gas-phase dissociation SiMe(vinyl) → SiMe + C2H3 by CCSD(T)//ωB97X-D3(BJ) (remark: not checked against measurements) => bond cleavage energy at 0 K 3.63 eV
amorphous mixed oxide of indium, gallium and zinc in the atomic proportions 1:3:2, Ga atom (neighbours O at 1.83, 1.83, 1.85 and 1.90 Å; nearest metal Ga at 2.98 Å; 3.55 Å from the defect) at interstitial H (charge 0; as H on metal; nearest metals Zn at 1.7 Å, Zn at 1.9 Å, Zn at 2.7 Å, In at 2.8 Å and Zn at 2.8 Å) by r2SCAN (remark: a learned potential made the glass; this method's Ga and In couplings were 30 to 70% too small in two measured radicals; the isotropic part lacks core polarization; this form is never the stable one in HSE06) => Fermi contact term of the ⁶⁹Ga nucleus -14.8 MHz, smallest-magnitude ⁶⁹Ga A-tensor principal value -13.0 MHz, principal ⁶⁹Ga HFCC (middle in magnitude) -15.1 MHz, largest-magnitude ⁶⁹Ga A-tensor principal component -16.3 MHz
NbAs (niobium arsenide) [I41md], freestanding 0.59-nm-thick (001)-oriented thin film, thickness: 4 atomic layers, termination: asymmetric (Nb on top), top-side adsorbate: ordered H at 8.3 atoms/nm², temperature: 300 K, transport axis: in-plane <100> with the lower conductance by r2SCAN (remark: not checked against measurements; magnetic here, unlike the bulk, perhaps spuriously; functionals differ widely on its moments; very sensitive to the Fermi level) => ballistic conductance per unit width 2.00 G₀/nm, ballistic electrical conductance divided by cross-section area 0.263 ×10¹⁵ S/m², specific ballistic conductance (G/A) divided by its bulk value 5.21, conductivity normalised by its bulk value at the same constant τ 3.45, G↑/(G↑ + G↓) in the ballistic limit (↑ = majority spin) 41 %, ballistic conductance normalized to the clean-film value in the same crystallographic direction 0.732
splitting of surface-bound MoO2(NH)Cl2 into surface-bound MoO2(NH)Cl and one chlorine adatom on the (001) face of beta-Mo2N terminated by molybdenum and nitrogen by optB88-vdW//rev-vdW-DF2 (remark: this method puts whole depositions too far uphill; the program warned about an electronic state) => reaction energy E_rxn, non-interacting separate adsorbates -1.16 eV
cleavage of hydrogen from surface-bound Ta(CH3)3Cl2, with Ta(CH2)(CH3)2Cl2 and H both staying adsorbed, on TaSi2(10-12) terminated by silicon by RPBE//rev-vdW-DF2 (remark: the barrier may be too low, as DFT didn't follow the whole path; the reactant is unbound in this method, so this means little) => reaction barrier measured from the adsorbed reactant 0.55 eV
amorphous mixed oxide of indium, gallium and zinc in the atomic proportions 4:2:3, O atom (bonded to 2 In, 1 Ga and 1 Zn; 2.77 Å from the defect) at an O vacancy (charge 0; the missing O was bonded to 3 In and 1 Zn; nearest metals In at 1.9 Å, In at 2.2 Å, Zn at 2.3 Å, In at 2.3 Å and Zn at 3.2 Å) by r2SCAN (remark: not checked against measurements; a learned potential made the glass; it may ionize in a larger cell; with the core hole its sign may differ) => O 1s binding energy shift in the initial-state approximation, relative to the O mean in the pristine film 0.15 eV, O 1s BE shift (initial state only, same atom, defective minus pristine) 0.27 eV
rock-salt tantalum carbide [Fm-3m], silicon substituting for tantalum by PBEsol (remark: not checked against measurements) => relaxation volume -3.3 Å^3, slope of the defect formation energy versus biaxial strain in the (001) plane (tensile positive) 119 meV/%, slope of defect formation energy vs. axial tensile strain, uniaxial stress in the [100] direction 51 meV/%
amorphous mixed oxide of indium, gallium and zinc in the atomic proportions 5:1:6, Zn atom (bonded to 4 O; 3.21 Å from the defect) at interstitial H (charge +1; as a hydroxyl; nearest metals Zn at 2.2 Å, Zn at 2.3 Å, Zn at 2.4 Å, In at 2.8 Å and In at 2.9 Å) by r2SCAN (remark: not checked against measurements; a learned potential made the glass; without the cell's charged background, about 0.2 eV higher per unit of positive charge; with the core hole its sign may differ) => Zn 1s binding energy shift in the initial-state approximation, relative to the Zn mean in the pristine film 0.31 eV, Zn 1s BE shift (initial state only, same atom, defective minus pristine) 0.16 eV
amorphous In-Ga oxide (In:Ga = 1:5), Ga atom (bonded to 4 O at 1.82 to 1.84 Å), defect-free, quenched sample 2 by r2SCAN with semicore states (remark: such values missed their lab check; a learned potential made the glass) => C_Q (e²qQ/h) of ⁷¹Ga 13.6 MHz
dissociation of SF3Cl into SF3 and Cl in the gas phase by ωB97M-V//ωB97X-D3(BJ) (remark: not checked against measurements) => bond cleavage energy at 0 K 2.40 eV
a-HfO2/a-InGa3Zn2O8 interface with a nearby oxygen vacancy, 6.3 Å into the amorphous InGa3Zn2O8 from interface 2, total charge +2, reaction: H in the O vacancy + H on a nearby anion → the vacancy + H2 by HSE06 (remark: one path at one site in one model; an end point may not be fully relaxed; may include a change elsewhere in the stack; not checked against measurements) => forward energy barrier 2.38 eV, reverse energy barrier 0.23 eV, ΔE_rxn 2.15 eV
[TaO(OH)5]2- in aqueous media, octahedral coordination, spin singlet by ωB97M-V/SMD//B3LYP-D4 with no outer waters => Ta–O(oxo) Wiberg bond order 1.52, lowest Wiberg index between tantalum and a hydroxo ligand 0.44, max. WBI(Ta–OH) 0.68
Al3Cu2 [P-3m1] by PBEsol (remark: not checked against measurements) => specific Sharvin conductance, (0001) plane 0.575 ×10¹⁵ S/m², specific Sharvin conductance, (10-10) plane 0.592 ×10¹⁵ S/m², specific Sharvin conductance, (11-20) plane 0.588 ×10¹⁵ S/m², specific Sharvin conductance, (10-11) plane 0.587 ×10¹⁵ S/m², orientation-averaged ballistic conductance per unit area 0.570 ×10¹⁵ S/m²
amorphous GaZnO_x (Ga/Zn = 1/1), O atom (bonded to 2 Ga and 2 Zn; 3.61 Å from the defect) at an O vacancy (charge +2; the missing O was bonded to 2 Ga and 2 Zn; nearest metals Ga at 2.5 Å, Zn at 2.6 Å, Zn at 3.0 Å, Ga at 3.1 Å and Zn at 3.1 Å) by LAK on r2SCAN geometries (remark: such values missed their lab check; a learned potential made the glass) => ¹⁷O quadrupole coupling C_Q (eQV_zz/h) -3.07 MHz
one Ag atom replacing one Si atom 1.5 Å under the Si-terminated (011) face of IrSi, b < a < c setting by rev-vdW-DF2 (remark: this method missed its lab check on pure metals; metastable, as the impurity lies lower away from the site) => substitution energy of Ag for Si relative to bulk Ag and bulk Si 3.35 eV
the reaction SiCl3N(C(CH3)(NCH3))(CH3)* → Me-amd* + SiCl3* on Si-terminated MnP-type RhSi(011) (axes b < a < c), Me-amd: N,N'-dimethylacetamidinate by harmonic transition-state theory on rev-vdW-DF2 (remark: this method missed its lab check on barriers; a lower, chelated state may have been missed; a lower path, on which other bonds change too, may exist; only an estimate, as no saddle converged) => log10 k_fwd (s⁻¹) at 200 °C -0.5, log10 k_fwd (s⁻¹) at 300 °C 2.1, log10 k_fwd (s⁻¹) at 400 °C 4.0